First-principles data

Within LAK on r2SCAN geometries, an In atom (bonded to 5 O at 2.09 to 2.13 Å) in underdense amorphous InGaZnO4 of density 4.75 g/cm³ (no defects, quench #3) (remark: such values missed their lab check, which had only other elements; a learned potential made the glass) is found to have a C_Q(¹¹⁵In) of 175 MHz.